Computed values

With r2SCAN+rVV10, we obtain for cubic In2O3(100) covered by orthorhombic Si2N2O(110) a separation work of 1.96 J m⁻², a minimum atom–atom distance between film and substrate of 1.61 Å and an interface dipole barrier of 0.77 eV.